Computed values

Cd(OH)Cl [P63mc]
functional: HSE06
computed least direct gap: 4.06 eV

hexagonal AgF [P6₃/mmc, #194], ion: F, by: vacancy, directions: 3
functional: r2SCAN (on a learned potential's structures, which DFT didn't relax again where its forces were small, with any size correction from that potential's own relaxations)
migration barrier for F by vacancies in all three directions: 0.66 eV

orthorhombic Sc₂Cr₃O₁₂ [Pbcn, #60]
functional: r2SCAN+rVV10
computed band gap: 2.63 eV

trigonal ZnGaIr₄Te₄ [P3̄m1, #164]
functional: r²SCAN
shear modulus: 20 GPa
Young's modulus: 52 GPa

Na2ZrGe2O7 [P-1]
functional: r2SCAN+rVV10
net magnetic moment: 0.00 μB/atom

Ba2ThTaO6 [I4/m], (001) surface
functional: r²SCAN
surface energy: 0.63 J/m2

monoclinic NaSbSe₂ [P2₁/c, #14]
functional: r2SCAN+rVV10
formation energy: -0.76 eV/atom

triclinic Bi₁₀Ge₄O₂₃ [P1, #1]
functional: r²SCAN
volume: 15.3 Å³/atom

tetragonal Ge₉Se₁₆F₄ (0 0 1) surface [I4̄, #82]
functional: band alignment in G0W0 (on r2SCAN's bands)
ionisation energy by G0W0 at the most stable face: 8.27 eV
electron affinity by G0W0: 5.31 eV

tetragonal Ni₂Pt₂Zn₃Ge (1 0 3) surface [P4/mmm, #123], no spin
functional: r²SCAN
work function: 4.84 eV

NiCr3Ru4(BO3)8 [P-1]
functional: r²SCAN
shear modulus: 110 GPa
Young's modulus: 282 GPa

Lu2HgSe2S2 [R-3m]
functional: r2SCAN+rVV10
formation energy: -1.53 eV/atom

NaBa23W7TcO48 [F-43m]
functional: r2SCANh
volume: 17.0 Å³/atom

CaSiF6 [R-3]
functional: PBE0
formation energy: -3.68 eV/atom
measured: CaSiF6 (tetragonal): formation enthalpy = -3.659 eV/atom (298.15 K)

orthorhombic Tl₃InTiGeO₁₀ [Pmc2₁, #26]
functional: HSE06
net magnetic moment: 0.00 μB/atom

monoclinic Ni₃InSnS₂ [C2/m, #12]
functional: r²SCAN
formation energy: -0.37 eV/atom

tetragonal AgCu₂Se₂ (1 0 1) surface [P4̄2₁m, #113]
functional: r²SCAN
surface energy: 0.37 J/m2

rhombohedral YTa₃C₄ [R3̄m, #166]
functional: PBEsol
density: 11.92 g/cm³
energy above competing phases: 7 meV/atom
states at Fermi level: 0.27 per eV per atom

orthorhombic Tb₂ZnS₄ [Pnma, #62]
functional: r²SCAN
binding energy of a hydrogen-like donor: 74.74 meV
orbital radius of a hydrogen-like donor: 7.1 Å
static permittivity that screens a point charge: 13.8

orthorhombic LaPdGe₂ [Cmcm, #63]
functional: the RPA on the rivals' mixture (on r2SCAN's orbitals)
energy above the rivals' mixture by the RPA: 1 meV per atom

Cs7LiPt4Br8Cl16 [Cmm2]
functional: HSEsol
remark: without LO-TO splitting
highest zone-center phonon frequency: 347 cm-1

orthorhombic MgCuGa₂ (0 1 1) surface [Pnma, #62]
functional: r²SCAN
remark: perhaps lowered by a distortion
surface energy: 0.84 J/m2

orthorhombic EuMn₂AsN [Cmcm, #63]
functional: r²SCAN
bulk modulus: 75 GPa

tetragonal Pt₆Si₂P [I4/mmm, #139]
functional: r²SCAN
density: 14.96 g/cm³
energy above competing phases: 65 meV/atom
cohesive energy: 5.80 eV/atom
states at Fermi level: 0.27 per eV per atom